Simulation summary

SevenNet-l3i5 (machine-learned potential) run on La2Mn3ZnGe4 in P-4m2 finished: VRH shear modulus G = 32.74 GPa, VRH-averaged elastic modulus E = 85.02 GPa, C11 = 120.5 GPa, C12 = 46.06 GPa, C13 = 54.91 GPa, C33 = 85.92 GPa
PET-OMat-S (machine-learned potential) run on Ti4MoSe8 in C2/m finished: VRH shear modulus G = 42.51 GPa, VRH-averaged elastic modulus E = 102.9 GPa, VRH Poisson's ratio = 0.210, polycrystalline longitudinal sound velocity = 4.537 km/s, speed of sound (shear waves, polycrystal) = 2.748 km/s, θ_D from the mean sound velocity = 328.5 K